{"formula": "amorphous InGaZnO4 (cooled at 270 K/ps)", "case": "Zn atom (bonded to 4 O at 1.91 to 2.05 Å), defect-free, quenched sample 4", "xc": "HSE06 on r2SCAN geometries", "remark": "such values missed their lab check; a learned potential made the glass", "⁶⁷Zn NQCC (C_Q) [MHz]": 21.8}